Computed values

tetragonal Sr<sub>2</sub>Ca<sub>2</sub>SbBiO (space group I4mm), phosphorus on the bismuth site, 1 out of 5 by BEEF-vdW (remark: doubtful: it includes the strain energy of another functional's geometry) → ΔE<sub>sub</sub> -0.41 eV
orthorhombic SnGeSi<sub>10</sub> (space group Pmm2), arsenic on the silicon site (site 7 of 10), 1 out of 20 by r²SCAN → ΔE<sub>sub</sub> 0.45 eV
HfPd9Zn2 (space group P4/mmm), In substituting for Pd (site 2 of 4), 1 in 36 by HSE (remark: doubtful: it includes the strain energy of another functional's geometry) → ΔE<sub>sub</sub> -1.98 eV
trigonal Sn<sub>6</sub>Ge<sub>5</sub>Si (space group P3m1), aluminum on the germanium site (site 2 of 5), 1 out of 15 by SCAN (remark: doubtful: it includes the strain energy of another functional's geometry) → ΔE<sub>sub</sub> -0.45 eV
AuSb (space group R-3m), Bi substituting for Sb, 1 in 14 by vdW-DF (remark: doubtful: it includes the strain energy of another functional's geometry) → ΔE<sub>sub</sub> -0.05 eV
TeSe<sub>2</sub>, sulfur on the selenium site in a sheet, 1 out of 24 by SevenNet-0 (machine-learned potential) (remark: doubtful: the cells may differ in a second way, such as a distortion that only some of them made, so their differences needn't come from the stated change) → ΔE<sub>sub</sub> -0.33 eV
rhombohedral Mg<sub>2</sub>ScBiO<sub>6</sub> (space group R3), hafnium on the scandium site, 1 out of 7 by HSE (remark: doubtful: it includes the strain energy of another functional's geometry) → ΔE<sub>sub</sub> 0.30 eV
rhombohedral Sn<sub>2</sub>Ge<sub>2</sub>STe<sub>3</sub> (space group R3m), aluminum on the tin site (3-fold site), 1 out of 8 by PET-OMat-S (machine-learned potential) → ΔE<sub>sub</sub> -0.23 eV
cubic titanium disulphide (space group Fd-3m), rhodium on the titanium site, 1 out of 16 by r²SCAN (remark: doubtful) → ΔE<sub>sub</sub> 3.42 eV
2H-tungsten(IV) sulfide, tin on the tungsten site, 1 out of 8 by r²SCAN+D3(BJ) → ΔE<sub>sub</sub> 5.37 eV
9R-BaRuO3 (space group R-3m), Y substituting for Ba (site 2 of 2), 1 in 6 by DFT-LDA (remark: doubtful: it includes the strain energy of another functional's geometry) → ΔE<sub>sub</sub> -0.09 eV
4Hb-tantalum disulphide, vanadium on the tantalum site (site 1 of 2), 1 out of 12 by GGA-PBEsol (remark: doubtful: it includes the strain energy of another functional's geometry) → ΔE<sub>sub</sub> 0.47 eV
orthorhombic Sn<sub>2</sub>CN<sub>2</sub>O (space group Pccn), chlorine on the oxygen site, 1 out of 8 by GGA-PBEsol → ΔE<sub>sub</sub> 3.08 eV
tetragonal La<sub>2</sub>AuAl<sub>7</sub> (space group P4mm), silicon on the aluminum site (site 2 of 5), 1 out of 28 by GGA-PBEsol → ΔE<sub>sub</sub> -0.05 eV
Nb7Pt (space group R-3m), Au substituting for Pt, 1 in 4 by PET-OMat-S (machine-learned potential) → ΔE<sub>sub</sub> 1.19 eV
tetragonal Cu<sub>2</sub>AlBSe<sub>4</sub> (space group I-4), lead on the boron site, 1 out of 4 by HSE (remark: doubtful: it includes the strain energy of another functional's geometry) → ΔE<sub>sub</sub> 1.11 eV
cubic RhZnSb (space group F-43m), bismuth on the antimony site, 1 out of 8 by HSE → ΔE<sub>sub</sub> 0.67 eV
monoclinic CsRbTe<sub>3</sub> (space group Cc), selenium on the tellurium site (5-fold site), 1 out of 18 by PET-OMat-S (machine-learned potential) → ΔE<sub>sub</sub> 0.07 eV
2H-zinc monoselenide, tin on the zinc site, 1 out of 18 by HSE → ΔE<sub>sub</sub> 2.25 eV
tetragonal Ag<sub>6</sub>Cu (space group I4/mmm), cadmium on the silver site (site 1 of 3), 1 out of 30 by r²SCAN → ΔE<sub>sub</sub> -0.19 eV
trigonal CaMgZn<sub>2</sub>Al<sub>2</sub> (space group P-3m1), mercury on the zinc site, 1 out of 12 by mBEEF (remark: doubtful: it includes the strain energy of another functional's geometry) → ΔE<sub>sub</sub> -0.40 eV
tetragonal Ti<sub>3</sub>Ru (space group P4/mmm), hafnium on the titanium site (14-fold site), 1 out of 24 by HSE → ΔE<sub>sub</sub> 0.21 eV
Al3B2P5 (space group R3m), Ga substituting for Al (site 2 of 3), 1 in 9 by GGA-PBEsol → ΔE<sub>sub</sub> 0.19 eV
monoclinic CsBe<sub>2</sub>I<sub>5</sub> (space group C2), tellurium on the iodine site (site 1 of 3), 1 out of 20 by PET-OMat-S (machine-learned potential) → ΔE<sub>sub</sub> 1.55 eV